Computed values

Task: estimate the HSE06 hybrid DFT result for SrNbO2 (C2/m, #12) (lattice parameters set to SrVO2 values) (remark: doubtful: a missing or small moment may come from starting with too little spin, or none).
Answer: DOS near EF (about ±0.4 eV) 0.415 states/eV per atom

Task: estimate the r2SCAN meta-GGA result for Sc2Mn3Sn (C2/m, #12).
Answer: DOS near EF (about ±0.4 eV) 0.807 states/eV per atom, spin polarization around the Fermi energy -40.13 %, highest zone-center phonon frequency of the computed cell 225.2 cm^-1 and maximum local spin moment 3.899 μB

Task: estimate the r2SCAN meta-GGA result for LaCo4Al (Cmmm, #65).
Answer: DOS near EF (about ±0.4 eV) 0.849 states/eV per atom, spin polarization around the Fermi energy -33.86 % and maximum local spin moment 1.786 μB

Task: estimate the DFT (PBEsol) result for Mg6Tl2N (Fm-3m, #225).
Answer: DOS near EF (about ±0.4 eV) 0.390 states/eV per atom

Task: estimate the HSE06 hybrid DFT result for Ru6Zn4SiGe (C2/m, #12).
Answer: DOS near EF (about ±0.4 eV) 0.714 states/eV per atom, isotropic shear modulus μ (Hill approximation) 94.52 GPa, Young's modulus (Voigt–Reuss–Hill average) 247.0 GPa, highest zone-center phonon frequency of the computed cell 379.4 cm^-1, mixing energy relative to Ru3Zn2Si and Ru3Zn2Ge in the Cmmm structure 1.851 meV/atom and Poisson's ratio (Voigt–Reuss–Hill average) 0.307

Task: estimate the optB88-vdW result for HfPtSe2Te2 (C2/m, #12).
Answer: DOS near EF (about ±0.4 eV) 0.257 states/eV per atom

Q: What does OFR2 give for Hf3Ru2Ga (P4/mmm, #123)?
A: The DOS near EF (about ±0.4 eV) is 0.612 states/eV per atom.

Task: estimate the r2SCAN-L result for Zr5VC6 (P-3m1, #164).
Answer: DOS near EF (about ±0.4 eV) 0.268 states/eV per atom

Q: What does TM give for Ir4Ni (I4/m, #87)?
A: The DOS near EF (about ±0.4 eV) is 1.181 states/eV per atom.

Q: What does HSE06 hybrid DFT give for CaHfZrIr2 (I-4m2, #119)?
A: The DOS near EF (about ±0.4 eV) is 0.528 states/eV per atom, the highest zone-center phonon frequency of the computed cell is 248.1 cm^-1 and the mixing energy relative to CaHf2Ir2 and CaZr2Ir2 in the I4/mmm structure is 0.654 meV/atom.

Task: estimate the N12 result for TaSnSe2 (P-6m2, #187).
Answer: DOS near EF (about ±0.4 eV) 0.415 states/eV per atom

Task: estimate the HSE12s result for Mg3WAs3 (Cmcm, #63).
Answer: DOS near EF (about ±0.4 eV) 0.281 states/eV per atom

Q: What does PBEsol+SOC give for RuIr3 (P4/mmm, #123) (lattice parameters set to FeIr3 values)?
A: The DOS near EF (about ±0.4 eV) is 0.876 states/eV per atom.

Task: estimate the DFT (PBEsol) result for Ta2NbSn3Se6 (P-62m).
Answer: DOS near EF (about ±0.4 eV) 0.415 states/eV per atom and highest zone-center phonon frequency of the computed cell 306.1 cm^-1

Task: estimate the DFT (PBEsol) result for Zr4VCr3Ge4 (C2/m, #12) (remark: doubtful).
Answer: DOS near EF (about ±0.4 eV) 0.675 states/eV per atom, spin polarization around the Fermi energy 4.75 %, isotropic shear modulus μ (Hill approximation) 82.78 GPa, Young's modulus (Voigt–Reuss–Hill average) 208.6 GPa, highest zone-center phonon frequency of the computed cell 316.1 cm^-1 and Poisson's ratio (Voigt–Reuss–Hill average) 0.260

Q: What does DFT-LDA give for HfTiGa2Sb2 (Imma, #74)?
A: The DOS near EF (about ±0.4 eV) is 0.750 states/eV per atom.